Computed values

## CaCuNi in Cm, monoclinic
r2SCAN meta-GGA results
reflectance (λ = 450 nm): 53 %
reflectance (λ = 550 nm): 56 %
reflectance (λ = 633 nm): 56 %
reflectance (λ = 650 nm): 56 %

## RhGa5 in Cmcm
r2SCAN meta-GGA results
reflectance (λ = 450 nm): 59 %
reflectance (λ = 550 nm): 58 %
reflectance (λ = 633 nm): 59 %
reflectance (λ = 650 nm): 60 %

## La4N2S in C2/m
r2SCAN meta-GGA results
reflectance (λ = 450 nm): 20 %
reflectance (λ = 550 nm): 22 %
reflectance (λ = 633 nm): 33 %
reflectance (λ = 650 nm): 35 %

## TaRh6Sn in P4/mmm
r2SCAN meta-GGA results
reflectance (λ = 450 nm): 63 %
reflectance (λ = 550 nm): 62 %
reflectance (λ = 633 nm): 59 %
reflectance (λ = 650 nm): 59 %

## RuSnY₂ in P4/mmm, tetragonal
r2SCAN meta-GGA results
reflectance (λ = 450 nm): 51 %
reflectance (λ = 550 nm): 54 %
reflectance (λ = 633 nm): 55 %
reflectance (λ = 650 nm): 54 %

## EuGe₂Ni₂ in I4/mmm, tetragonal
r2SCAN meta-GGA results
reflectance (λ = 450 nm): 39 %
reflectance (λ = 550 nm): 37 %
reflectance (λ = 633 nm): 43 %
reflectance (λ = 650 nm): 45 %

## AlGaSi₂Sr₃ in Imm2, orthorhombic
r2SCAN meta-GGA results
reflectance (λ = 450 nm): 42 %
reflectance (λ = 550 nm): 43 %
reflectance (λ = 633 nm): 40 %
reflectance (λ = 650 nm): 40 %

## CoHf₆Sn₂ in P6̄2m, hexagonal
r2SCAN meta-GGA results
reflectance (λ = 450 nm): 45 %
reflectance (λ = 550 nm): 50 %
reflectance (λ = 633 nm): 51 %
reflectance (λ = 650 nm): 51 %

## In₄IrPtSc₂ in Amm2, orthorhombic
r2SCAN meta-GGA results
reflectance (λ = 450 nm): 53 %
reflectance (λ = 550 nm): 55 %
reflectance (λ = 633 nm): 57 %
reflectance (λ = 650 nm): 57 %

## AuIn₂Pd₉ in P4/mmm, tetragonal
r2SCAN meta-GGA results
reflectance (λ = 450 nm): 54 %
reflectance (λ = 550 nm): 61 %
reflectance (λ = 633 nm): 64 %
reflectance (λ = 650 nm): 65 %

## As₃MgRh₄Sr₂ in P4̄m2, tetragonal
r2SCAN meta-GGA results
reflectance (λ = 450 nm): 47 %
reflectance (λ = 550 nm): 55 %
reflectance (λ = 633 nm): 52 %
reflectance (λ = 650 nm): 52 %

## Ba3Rh7P2 in R-3m
r2SCAN meta-GGA results
reflectance (λ = 450 nm): 47 %
reflectance (λ = 550 nm): 50 %
reflectance (λ = 633 nm): 51 %
reflectance (λ = 650 nm): 51 %